When (cyclopentadienyl)tris(dimethylamido)hafnium adsorbed on a full inhibitor layer of diethyl sulfide (bound by Et2S → C4H9S* + ½ H2; 2.7 per nm²), less one molecule per cell, on bare Cu(111) surface (A = 1.48 nm² per cell) is calculated with r²SCAN+rVV10, the minimum C(molecule)–Cu(surface) distance is 2.72 Å, the Δz of the precursor's Hf from the undisturbed layer's top heavy atom, positive above it is 1.4 Å and the Q_Bader(adsorbate) is 0.00 e.

We ran DFT-PBEsol on the tetragonal (P42/nmc) phase of HfO2 doped with Ca on 6.25% of cation sites, with 3.12% of the O sites vacant for charge compensation (εxx = εyy = +2% referred to the polar phase's (111) plane, this phase's own lowest-energy orientation, one SQS realization, Hf30Ca2O62) (remark: not checked against measurements; the tetragonal cell is distorted, and is tetragonal only on average) and found that its minimum pseudocubic lattice parameter is 5.085 Å, its intermediate-length cell edge in the pseudocubic setting is 5.139 Å and its longest pseudocubic lattice parameter is 5.156 Å.

When monoclinic (P21/c) ZrO2 with Cd on 6.25% of the cation sites and compensating vacancies on 3.12% of the O sites (stress-free, one quasi-random Zr30Cd2O62 cell) is calculated with r²SCAN+rVV10, the mean static relative permittivity at constant strain is 19.3, the minimum principal value of the static relative permittivity tensor at fixed strain is 16.5, the ε2^S (static, ε1^S ≤ ε2^S ≤ ε3^S, principal values) is 20.2 and the highest principal component of the static clamped-strain permittivity is 21.1.

We ran LAK on r²SCAN geometries on an O atom (bonded to 2 In and 2 Zn; to 3 In and 2 Zn without the defect; 2.70 Å from the defect) at an O vacancy holding two H (charge 0; as two H on metals; the missing O was bonded to 3 In and 1 Zn; nearest metals In at 2.0 Å, In at 2.5 Å, Zn at 2.5 Å, In at 2.7 Å and In at 2.8 Å) in amorphous In-Ga-Zn oxide (In:Ga:Zn = 5:1:3) (remark: such values missed their lab check; a learned potential made the glass; includes a lasting rearrangement of the glass; the sign means little, as η is near 1) and found that its ¹⁷O quadrupolar coupling constant C_Q is 2.41 MHz.

When Pca2₁ Hf0.25Zr0.75O2 (stress-free, one Zr24Hf8O64 SQS, homogeneous ferroelectric reversal along the tetragonal-mediated path) is calculated with r²SCAN+rVV10 (remark: this method missed its lab check; real films switch at far lower fields), the Ec,int from the path's maximum slope, forward direction is 12.9 MV/cm and the theoretical intrinsic coercivity from the steepest slope of the polarization-reversal path, backward is 12.8 MV/cm.

When Cu substituting for Al at the Σ3 (112)[1-10] symmetric tilt grain boundary in CsCl-type RuAl (solute coverage 4.59 atoms/nm²) is calculated with LAK + Landauer transport (remark: the same calculation in r2SCAN missed its lab check on pure metals' clean boundaries; a lower, rearranged form isn't counted; may not be converged), the ΔRA relative to the clean boundary is 0.42 fΩ m², the resistance–area product (RA) is 1.12 fΩ m², the R̄ is 60.4 % and the G/A (Landauer) is 0.5405 ×10¹⁵ S/m².

When the attack of OH⁻ on Si(CH2SiH3)2(OH)-CH2SiH3 (a cluster representing SiC or SiCO) with Si–C cleavage in water (plus 3 explicit H2O, etchant conc. 1 M, proceeding associatively) is calculated with PBE0-D3(BJ)/SMD//B3LYP-D4 (remark: this method missed its lab check), the ΔG‡(25 °C, largest rise from reactants or any earlier minimum) is 125.9 kJ mol⁻¹ and the lg(k/s⁻¹) per bond from Eyring theory at 25 °C and c(etchant) = 1 mol/L is -9.3.

We ran r²SCAN+rVV10 on the reaction [C5H9O2]* + Ru(tmm)(CO)3 → [C5H9O2]Ru(tmm)(CO)2* + CO (Ru(tmm)(CO)3 = tricarbonyl(trimethylenemethane)ruthenium) at a full inhibitor layer of pivalic acid (bound by tBuCOOH + OH* → C5H9O2* + H2O; 2.8 per nm²) on amorphous SiO2 with 4.1×10¹⁴ OH/cm² (A = 1.45 nm² per cell) (remark: not checked against measurements; one patch of a glass that a learned potential made; the slab has a lower form) and found that its reaction energy with the products still adsorbed, referenced to the separated reactants is 1.16 eV and its ΔE_rxn (separated reactants → separated products) is 1.28 eV.

When Te-substituted 3C-SiC (F-43m, 1.56% of the C sublattice, dopant concentration 7.6×10²⁰ cm⁻³) (periodic neutral impurities, r2SCAN lattice of the undoped host, spin-orbit coupling neglected) is calculated with HSE06 on r²SCAN geometries (remark: this method missed its lab check), the optical (conductivity) effective mass of electrons is 0.354 m_0 and the bare plasma energy is 2.43 eV.

We ran PBE0-D3(BJ)//ωB97X-D3(BJ) on an intermediate in the gas-phase ligand-exchange reaction CuCl + BH3 → CuH + BH2Cl (singlet, both breaking and forming bonds present) (remark: not checked against measurements) and found that its H − H(separated reactants) at 298 K is -110.2 kJ mol⁻¹.

When Al(CH3CH(CH2)CH3)Br2 adspecies on the Al-terminated (110) surface of Al3Ti is calculated with RPBE//rev-vdW-DF2 (remark: the same calculation in rev-vdW-DF2 missed its lab check), the adsorption energy, with more negative values meaning stronger binding is -0.80 eV and the formation energy (reference phases: Al(s), HBr(g), CH4(g), H2(g)) is 0.25 eV.

We ran ωB97X-D3(BJ) on gaseous PH2(NMe2) (name: (dimethylamino)phosphine) and found that its P Hirshfeld charge is 0.10 e, its lowest Hirshfeld charge on a terminal H atom bonded to the central P is -0.03 e, its maximum Hirshfeld charge q of an individual terminal H on the central P atom is -0.01 e and its sum of Hirshfeld atomic charges in the dimethylamido ligand is -0.07 e.

We ran DFT-HSE06 on P on Si's site in HfSiO4 (I41/amd) (net spin 1 μB at charge -4 and 0 μB at charge -5) (remark: it has rearranged away from the named sites; one charge is never the lowest (negative U); an unsure charge correction; such values missed their lab check) and found that its reorganization energy in charge state -4, from the optimized geometry of charge state -5 is 1.92 eV and its reorganization energy in charge state -5, from the optimized geometry of charge state -4 is 1.78 eV.

When Nb substituting for Co (NbCo) in B20 cobalt monosilicide (#198) is calculated with DFT-PBEsol (remark: not checked against measurements), the defect relaxation volume is 13.0 Å^3, the local magnetic moment on the solute atom is 0.0 Bohr magnetons, the defect-induced change in total magnetic moment is 0.0 Bohr magnetons, the slope of the defect formation energy versus biaxial strain in the (001) plane (tensile positive) is -238 meV/% and the ∂E_form/∂ε for [100] uniaxial loading with free lateral relaxation, tensile strain positive is -86 meV/%.

We ran harmonic transition-state theory on RPBE//rev-vdW-DF2 on Mo(C2H5)F* dissociation into MoF* and C2H5* on Mo(110) and found that its log10(kf/s⁻¹) at 200 °C is 6.8, its log10(kf/s⁻¹) at 300 °C is 7.9, its log10(kf/s⁻¹) at 400 °C is 8.6 and its log10 of the backward rate constant in site⁻¹ s⁻¹ at 300 °C and unit coverages is 7.4.

When an unsupported 3-cation-layer (001) slab cleaved from ferroelectric o-HfO2 (Pca21) (polar direction c, 26 Å² surface cell with 1 H⁺ attached to the negative face and 1 OH⁻ to the positive face) is calculated with r²SCAN+rVV10 (remark: not checked against measurements), the effective coordination number (ECN) in cation layer 1, counting from the positively polarised face is 5.6, the effective coordination number (ECN) in cation layer 2, counting from the positively polarised face is 6.6 and the effective coordination number (ECN) in cation layer 3, counting from the positively polarised face is 5.8.

When a slab model of the tetragonal Hf0.5Zr0.5O2 (001) surface (P42/nmc, free-standing, 6 cation layers) (indices defined for lattice constants 3.6, 3.6, 5.2 Å, hafnium and zirconium occupying alternate planes, double-sided adsorption with 3 H2O per side in a 26 Å² cell) is calculated with r²SCAN+rVV10 (remark: not checked against measurements; the film left that phase as it relaxed, and what it became depends on the search), the half the slab's total excess 2D stress along the 5.06 Å lattice vector (tensile positive) is -2.82 N/m, the excess stress per surface transverse to the 5.06 Å cell edge (positive values tensile) is -0.04 N/m and the unsigned excess shear stress τ per film face along the cell's 5.06 Å side is 0.02 N/m.

We ran ωB97X-D3(BJ) on gaseous InMe(OMe)2 (name: dimethoxo(methyl)indium) and found that its zero-point energy correction is 3.227 eV.

We ran PBE0-D3(BJ)/SMD//B3LYP-D4 on the aqueous cleavage of the Si-O bond of Si(OH)2-O in the ring Si(OH)2O(Si(OH)2O) (a cluster model of strained SiO2) by HF (plus 3 explicit H2O, etchant conc. 1 M, proceeding associatively) (remark: this method missed its lab check) and found that its ΔG of the reactant complex vs. separated reactants (25 °C) is 4.6 kJ mol⁻¹, its activation free energy ΔG‡ from the isolated reactants to TS1 at 25 °C (H transfer with formation of the Si-F bond) is 25.1 kJ mol⁻¹, its G(adduct intermediate) − G(separated reactants) at 25 °C is -20.0 kJ mol⁻¹ and its relative Gibbs energy of the post-reaction complex (25 °C, separated reactants as zero) is -93.0 kJ mol⁻¹.

When the O atom (of those within 4 Å) whose 1s level changes most at interstitial H (charge -1) in amorphous 2:1:1 indium-gallium-zinc oxide is calculated with HSE06 ΔSCF on r²SCAN geometries (remark: not checked against measurements; a learned potential made the glass; without the cell's charged background, about 0.2 eV higher per unit of positive charge; some sites include a lasting rearrangement of the glass; most sites probably have a lower form), the O 1s ⟨ΔEb⟩ over the 3 sites with bonds to 1 In, 1 Ga and 1 Zn (zero at the mean O binding energy of the film without defects) is -0.31 eV.

When an O atom (neighbours Zn at 1.95 Å (which has 4 O), In at 2.05 Å (5 O), In at 2.07 Å (5 O)) in low-density amorphous InGaZnO4 (5.24 g/cm³) (sample 1, generated by quenching, no defect introduced, smeared by 1 eV, energy axis anchored to the peak position measured for ZnO) is calculated with r²SCAN with a full core hole (remark: not checked against measurements; a learned potential made the glass), the O K-edge XANES peak height (absolute cross section, peak 1 of 3) is 0.99 Mb, the O K-edge absorption cross section at the 2nd of 3 peaks is 0.75 Mb and the maximum cross-section of the 3rd of 3 peaks in the O K-edge absorption spectrum is 0.73 Mb.

We ran rev-vdW-DF2//r²SCAN+rVV10 on adsorbed atomic oxygen on the pristine α-Al2O3(0001) surface (coverage of 0.73 × 10¹⁴ cm⁻²) (remark: not checked against measurements) and found that its Ead (negative values indicate attraction to the surface) is -2.38 eV and its adsorption energy with respect to 1/2 O2(g) is 0.70 eV.

We ran DD-r²SCAN on Os substituting for Si (OsSi) in β-silicon nitride (#176) (net magnetization 2 μB (q = +2), 1 μB (q = +1)) (remark: the spin is unsure) and found that its configuration coordinate displacement ΔQ for the +2/+1 transition is 0.81 amu^½ Å and its max. atomic displacement, +2/+1 is 0.05 Å.

When the reaction SiH* → H* + Si* on Rh(111) precovered with 7.0 SiCl per nm² (1.01 nm² cell) is calculated with r²SCAN+rVV10//rev-vdW-DF2 (remark: the same calculation in rev-vdW-DF2 missed its lab check on clean surfaces' barriers; the barrier may be too high, as the path starts above the reactants' lowest state; the layer rearranges into a higher form than its reference, and a lower one may exist; the slab's lower magnetic state isn't used; the clean surface's value is doubtful), the transition-state energy relative to that on the clean surface, both referenced to the gas phase is 0.39 eV.